Computed values

orthorhombic SnHf2SiO8 (space group Cmm2, #35) | MACE-MPA-0 (machine-learned potential) | volume 11.4 Å³ per atom